Calculated properties

PET-OMat-S (machine-learned potential) gives Ta5Cr4Mo (space group P4/mmm) a volume per atom of 15 Å3/atom.

N12-SX gives SrMg6Al2 (space group P4/mmm) (remark: doubtful) a density of states N(E) averaged over approximately EF ± 0.2 eV of 0.307 states/eV per atom.